Calculated properties

At the r²SCAN level, MoB2O6 [P-1] shows a ΔE_f of -2.24 eV atom⁻¹.
At the r²SCAN level, BaTcO3 [No. 221] shows a bulk modulus B of 179 GPa.
According to r2SCAN+rVV10, Cs3Mo5RuSb3Se3 [Amm2] has a ΔE_f of -0.51 eV atom⁻¹.
At the HSEsol level, Li2CaBeAl2N4 [No. 7] shows a ΔE_f of -1.10 eV atom⁻¹.
According to r²SCAN, Nb3VO10 [No. 15] has a ΔE_f of -2.77 eV atom⁻¹.
According to r²SCAN, BaSr11Fe8O24 [C2/m] has a modulus of elasticity in shear of 58 GPa and a Young's modulus E of 151 GPa.
At the r²SCAN level, a (010)-oriented surface of ScAlTiO5 [No. 62] shows a surface energy γ of 1.13 J m-2.
At the r2SCAN+rVV10 level, HgCd2Se3 [No. 9] shows a ΔE_f of -0.56 eV atom⁻¹.
At the GGA-PBEsol level, Mg2RhSb3O10(OH)2 [No. 2] shows a mass density of 4.95 g cm⁻³ and a decomposition energy ΔE_d (compound minus competing phases) of 82 meV atom⁻¹.
At the r2SCAN+rVV10 level, CaPbTeO6 [No. 102] shows a ΔE_f of -1.65 eV atom⁻¹.
According to r²SCAN, a (110)-oriented surface of CsCl-type PdIn has a surface energy γ of 0.88 J m-2.
At the r2SCAN+rVV10 level, B2AsP [No. 122] shows a bulk modulus B of 158 GPa.
At the HSE level, Zn3Al2As4 [No. 111] shows a calculated bandgap energy of 0.00 eV.
At the r2SCAN+rVV10 level, CsLi11Ta2Sb2S16 [No. 2] shows a mass density of 2.94 g cm⁻³ and an E_coh of 3.98 eV atom⁻¹.
According to r²SCAN, Mo4Ge3Si5 [P4/nmm] has a total magnetic moment per atom of 0.00 μB per atom.
According to r2SCAN+rVV10, Li6Rh4Pt8Ge3Si3 [P-3m1] has a total magnetic moment per atom of 0.00 μB per atom.